Simulation summary

When a substitutional vanadium impurity at the Hf site in baddeleyite-type hafnium(IV) oxide (μ_tot(q = 0) = 1 μB, μ_tot(q = -1) = 2 μB) is calculated with r²SCAN (remark: from an extrapolated curve; such barriers missed their lab check, and real ones can be far lower), the classical capture barrier from the configuration-coordinate curves (electron capture at charge 0) is 0.50 eV.

When a Ga atom (bonded to 5 O; 3.98 Å from the defect) at interstitial H (charge +1; as a hydroxyl; nearest metals Zn at 2.5 Å, In at 2.6 Å, Zn at 2.6 Å, In at 2.8 Å and In at 3.0 Å) in InGaZnO₄ (amorphous, low density, 4.75 g/cm³) is calculated with r²SCAN (remark: such values missed their lab check; a learned potential made the glass), the quadrupole coupling C_Q of ⁷¹Ga is 9.7 MHz and the field-gradient asymmetry η is 0.72.

We ran detailed balance with unit sticking on rev-vdW-DF2 on AlH(CH3)2 adsorbed on Al-terminated RuAl(100) (remark: this method missed its lab check on binding energies) and found that its log10 of the desorption rate constant in s⁻¹ (200 °C) is -1.8, its log10 of the desorption rate constant in s⁻¹ (300 °C) is 1.7 and its log10 of the desorption rate constant in s⁻¹ (400 °C) is 4.2.

We ran RPBE on a single Ru adatom on one layer of pseudomorphic Zn on Cu(100) (remark: not checked against measurements; the adatom is metastable, as it's lower once it enters or rearranges the surface; the adatom is partly embedded, or the surface buckles under it; functionals disagree on its spin; the added element's arrangement is assumed) and found that its hopping diffusion barrier in the easiest direction is 0.468 eV and its barrier for exchange with a surface atom is 0.449 eV.

We ran rev-vdW-DF2 on CH₂NH_ads → CH₂N_ads + H_ads on silicon-terminated Mo₅Si₃(110) (remark: this method missed its lab check) and found that its activation barrier from the adsorbed reactant is 1.49 eV and its energy of the transition state relative to the gas-phase reactant is -0.78 eV.

We ran LDA + Kubo-Greenwood on PBEsol geometries on a-W₄₅N₃₀O₂₅ (rapidly cooled from the melt, vibrations excluded) (remark: the same calculation in r2SCAN missed its lab check on glasses; the true value may be far higher, owing to localization; not fully relaxed; a learned potential made the glass) and found that its residual resistivity is 355 μΩ cm.

When 7.6×10²⁰ cm⁻³ Sb-doped SiC (polytype 3C, F-43m, C-site dopant fraction 1.56%) (periodic neutral impurities, r2SCAN lattice of the undoped host, spin-orbit coupling neglected) is calculated with r²SCAN (remark: not checked against measurements), the shift on doping of the lowest level into which the conduction band edge splits is -0.285 eV, the spectral weight of the lowest level into which the conduction band edge splits is 32 %, the shift on doping of the second-lowest level into which the conduction band edge splits is 0.030 eV and the spectral weight of the second-lowest level into which the conduction band edge splits is 66 %.

When the 18 Ga atoms in amorphous In-Ga-Zn-O (In:Ga:Zn = 2:1:1) (defect-free, melt-quenched sample 7) is calculated with HSE06 on r²SCAN geometries (remark: such values missed their lab check; a learned potential made the glass), the mean size of the quadrupole coupling C_Q of ⁷¹Ga (over all) is 17.8 MHz, the mean size of the quadrupole coupling C_Q of ⁷¹Ga (over the 15 bonded to 4 O) is 18.3 MHz and the mean size of the quadrupole coupling C_Q of ⁷¹Ga (over the 3 bonded to 5 O) is 15.4 MHz.

When the reaction C3H9OSi* + H* → C3H10OSi at a full inhibitor layer of (diethylamino)trimethylsilane (bound by SiMe3(NEt2) + H* → SiC3H9* + C4H11N; 2.8 per nm²) on amorphous SiO2 with 4.1 OH per nm² (1.45 nm² cell) is calculated with optB88-vdW//r²SCAN+rVV10 (remark: r2SCAN+rVV10 missed its lab check on layers' densities and losses; a lower path may exist; an unconfirmed saddle; one patch of a glass that a learned potential made; the slab has a lower form), the activation barrier is 1.47 eV.

When polar orthorhombic ZrO₂ whose cation sites are 12.5% Gd and 6.25% Ge, with 3.12% of the O sites vacant to compensate (mechanically free, single Zr₂₆Gd₄Ge₂O₆₂ SQS, monodomain, long axis as 1, polarization as 3, sign of P taken from the fluorite reference) is calculated with LDA (remark: not checked against measurements; the polar phase is strongly distorted), the elastic constant C11 is 331 GPa, the elastic constant C22 is 375 GPa, the elastic constant C33 is 348 GPa, the elastic constant C23 is 125 GPa, the elastic constant C13 is 111 GPa and the elastic constant C12 is 133 GPa.

We ran rev-vdW-DF2 on a single Ir adatom on 4H-SiC(0001), with one H on each top Si atom (remark: the same calculation in r2SCAN+rVV10 missed its lab check on barriers; the adatom is metastable, as it's lower once it enters or rearranges the surface; it may sink or react before it hops; it has partly or wholly broken a bond of the surface) and found that its hopping diffusion barrier in the easiest direction is 0.274 eV.

When the gas-phase reaction NbBr5 + NH3 → NbBr4(NH2) + HBr is calculated with PBE0-D3(BJ) (remark: not checked against measurements), the reaction enthalpy at 298 K is 29.6 kJ/mol and the reaction entropy at 298 K and 1 bar is 4 J/(mol K).

We ran RPBE on rescaled rev-vdW-DF2 geometries on Cl in place of one Al atom 4.0 Å below the Al-terminated Al3Ta(110) surface (remark: the same calculation in rev-vdW-DF2 missed its lab check on pure metals) and found that its substitution energy (Cl taken from gaseous HCl minus ½ H2, Al returned to solid Al) is 4.09 eV.

When the gas-phase reaction Ru(C2H4)(CO)4 → Ru(C2H4)(CO)3 + CO is calculated with r²SCAN-D4//PBE0-D3(BJ) (remark: this method missed its lab check), the bond dissociation enthalpy at 298 K is 151.0 kJ/mol.

When an O atom (bonded to 1 In and 3 Zn; 3.74 Å from the defect) at interstitial H (charge -1; as H on metal; nearest metals Zn at 1.7 Å, Zn at 1.8 Å, Zn at 2.2 Å, Zn at 2.7 Å and Zn at 2.9 Å) in amorphous In-Ga-Zn-O (In:Ga:Zn = 1:1:4) is calculated with HSE06 on r²SCAN geometries (remark: such values missed their lab check; a learned potential made the glass; usually not the lowest form at this charge; the sign means little, as η is near 1), the quadrupole coupling C_Q of ¹⁷O is 1.93 MHz.

When a surface Si atom (bonded to Co and Si, and to 2 O of the adsorbate; 0.4 Å above the adsorbate-free surface's top heavy atom) beside reacted O3 (split into 2 × O (on Si) and O (on Co and Si)) on bare CoSi2(111), ending in a Si-Co-Si trilayer (coverage 0.91 per nm²) is calculated with RPBE ΔSCF on r²SCAN+rVV10 geometries (remark: its lab check passed, but had no case like this; other products may be lower), the core-level Si 2p3/2 binding energy (from the Fermi level, calibrated to one measured line) is 100.44 eV and the core-level Si 2p3/2 binding-energy shift (relative to the substrate's own line) is 0.94 eV.

We ran ωB97M-V//ωB97X-D3(BJ) on the gas-phase dissociative electron attachment e⁻ + PMe2(NHMe) → PMe2⁻ + NHMe (remark: not checked against measurements) and found that its thermochemical threshold energy at 0 K is 2.64 eV.

When the reaction Si-N + H2 → Si-H + H-N of one molecule with one Si-N bond in hydrogenated amorphous silicon carbon nitride (SiCN:H) with 39 at.% H (model composition Si₃₆N₂₂C₂₈H₅₄) (at one 1.77 Å bond picked for a low product, with the attacked Si bonded to 1 H, 1 N and 2 C, and the leaving N to 1 H and 2 Si at angles of 114° and 121° to the bond, at the transition state) is calculated with r²SCAN+rVV10 (remark: the glass is a bond-switching model), the Bader charge of the attacked Si is 2.74 e, the Bader charge of the leaving N is -1.79 e, the Bader charge of the molecule's attacking H is -0.58 e and the Bader charge of the transferred H is 0.42 e.

When dissociation of adsorbed SiCl₂I₂ into adsorbed SiClI₂ and an adsorbed Cl atom on Si-terminated PtSi(011) (axes b < a < c) is calculated with RPBE//rev-vdW-DF2 (remark: not checked against measurements; a pose with a barely broken bond is lower; a bond is so stretched that an adsorbate may be little more than its pieces), the reaction energy (each species adsorbed separately) is -1.45 eV.

We ran PBEsol ΔSCF on r²SCAN+rVV10 geometries on a Ga atom (bonded to 3 C, and to O of the surface) of intact adsorbed GaMe3 on TiN(111) covered by 2/3 ML O + 1/3 ML OH, both on the N sites that continue the bulk lattice (adsorbed at an areal density of 1.08/nm²) (remark: its lab check passed, but had no case like this; an idealized termination; its calibration, in a metal, may not carry over; the hole is probably overscreened in this small cell) and found that its core-level Ga 2p3/2 binding energy (from the Fermi level, calibrated to one measured line) is 1116.63 eV.

When a Fe interstitial defect in carbon (C) (Fd3̄m) (neutral defect with 2 unpaired electrons) is calculated with HSE06 (remark: from a small supercell, whose images affect the defect strongly), the on-site force constant of Fe (softest direction) is 40.5 eV/Å², the on-site force constant of Fe (intermediate direction) is 50.1 eV/Å² and the on-site force constant of Fe (stiffest direction) is 72.7 eV/Å².

We ran GGA-PBEsol on adsorbed atomic H on the (0001) surface of Ru (P63/mmc) (unreconstructed, with the B step (close-packed, with a triangular microfacet), on the vicinal (01-19) surface with terraces 10.5 Å wide on average, between A and B steps in turn, one H per 8.1 Å of step, with H at the step, in an hcp hollow, bonded to 1 Ru of the step's edge and 2 Ru of the terrace) (remark: not checked against measurements; on a coarse k-mesh; may be a saddle) and found that its energy above its best site at the step is 0.19 eV.

When a Ga atom (with a share of the trapped electrons; neighbours O at 1.91, 1.93 and 2.07 Å; nearest metal Ga at 2.58 Å; 1.48 Å from the defect) at an O vacancy (charge 0; the missing O was bonded to 3 Ga; nearest metals Ga at 1.5 Å, Ga at 1.7 Å, Ga at 2.2 Å, Ga at 3.3 Å and Ga at 3.5 Å) in amorphous Ga2O3 is calculated with r²SCAN ΔSCF (remark: not checked against measurements; a learned potential made the glass), the core-level Ga 2p binding-energy shift (relative to its element's mean in the defect-free film) is -0.07 eV.

We ran B3LYP-D4/C-PCM with no outer waters on aqueous [Cu(C4H4O4)(H2O)5] (octahedral, doublet, ligand bound by 1 carboxyl O; ligand, in any protonation state: succinate) and found that its O-H bond length of the most positive H is 0.972 Å, its zero-point energy is 538.8 kJ/mol and its coordination number of Cu is 6.